ZnSiTe3, atomically thin sheet by DFT (r2SCAN) => formation energy -0.03 eV/atom
CdHgS2 (P3m1, no. 156) by PBE+D3 (remark: doubtful: it includes the strain energy of another functional's geometry) => formation energy -0.48 eV/atom
Sr4AgCuO8 (C2/m, no. 12) by MACE-MPA-0 (machine-learned potential) => formation energy -1.83 eV/atom
GaAlN2 (Cm, no. 8), Cm-type order, 44% pairs of dissimilar atoms by PET-OMAD-S+D3(BJ) (machine-learned potential) => formation energy -1.11 eV/atom
InGaSeTe (Ima2, no. 46) by DFT-PBEsol => formation energy -0.26 eV/atom
LuScGa6N8 (C2/m, no. 12) by DFT-PBEsol => formation energy -0.54 eV/atom
K5AgS3 (P-62m) by DFT (r2SCAN) (remark: doubtful: it includes the strain energy of another functional's geometry) => formation energy -0.97 eV/atom
Zr2SSe3 (P-3m1, no. 164), P-3m1-type order, 25% pairs of dissimilar atoms by rev-vdW-DF2 => formation energy -1.46 eV/atom
FeNbS2Te2 (P-6m2, no. 187) by rev-vdW-DF2 => formation energy -0.33 eV/atom
Pt4AgZnIn2 (P4/mmm, no. 123) by PET-OMat-S (machine-learned potential) => formation energy -0.40 eV/atom
Mg4SnSiO8 (F-43m, no. 216) by DFT (r2SCAN) (remark: doubtful: it includes the strain energy of another functional's geometry) => formation energy -2.76 eV/atom
ScIr6AsP3 (P-6, no. 174) by SCAN (remark: doubtful: it includes the strain energy of another functional's geometry) => formation energy -0.54 eV/atom
anatase TiO2 (I4_1/amd, no. 141) by revPBE (remark: doubtful: it includes the strain energy of another functional's geometry) => formation energy -2.87 eV/atom [expt.: formation enthalpy = -940 kJ/mol (anatase, 298 K)]
TiC (P3m1, no. 156) by DFT-PBE => formation energy 0.03 eV/atom [expt.: TiC (NaCl type, Fm-3m): formation enthalpy = -184.1 kJ/mol (298 K)]
LaPbAlNbO6 (P4/nmm) by DFT-PBE => formation energy -2.55 eV/atom
Ti3Mo3Co7 (R3m, no. 160) by PET-OMat-S (machine-learned potential) => formation energy -0.18 eV/atom
RbKAl2Cl8 (Cmmm) by DFT-PBEsol => formation energy -1.66 eV/atom
Hf2Nb3N5 (I4/mmm) by SCAN (remark: doubtful: it includes the strain energy of another functional's geometry) => formation energy -1.43 eV/atom
Re3Mn3Sn2 (Pm, no. 6) by DFT (LDA) => formation energy 0.27 eV/atom
Zr2VN3 (P-3m1) by DFT-PBE (remark: doubtful) => formation energy -1.45 eV/atom
InAl6Sb5As2 (Imm2, no. 44) by PET-MAD-S 1.6 (machine-learned potential) => formation energy -0.32 eV/atom
RbWN2F (P4/mmm, no. 123) by DFT-PBE => formation energy -0.70 eV/atom
In5AlN6 (P31m, no. 157) by vdW-DF-cx (remark: doubtful: it includes the strain energy of another functional's geometry) => formation energy -0.38 eV/atom
TaTiSe4 (P-6m2, no. 187) by PBE+D3(BJ) => formation energy -0.89 eV/atom
RuIrCo (P3m1) by AM05 (remark: doubtful: it includes the strain energy of another functional's geometry) => formation energy 0.09 eV/atom
NbPF (Cmmm, no. 65) by DFT-PBEsol => formation energy -1.17 eV/atom
KSnAsCl2 (P-6m2, no. 187) by DFT-PBE => formation energy -0.84 eV/atom
SrCuNiAs2 (I-4m2, no. 119) by SevenNet-0 (machine-learned potential) => formation energy -0.57 eV/atom
Ga2B2N3Sb (Pmm2, no. 25) by rev-vdW-DF2 => formation energy 0.21 eV/atom
HfZr2TiN4 (C2/m, no. 12) by DFT-PBEsol => formation energy -1.94 eV/atom
HfZrTi2O8 (I-4, no. 82) by DFT-PBEsol => formation energy -3.38 eV/atom
Re2AgGa (P4/mmm, no. 123) by DFT (r2SCAN) => formation energy 0.67 eV/atom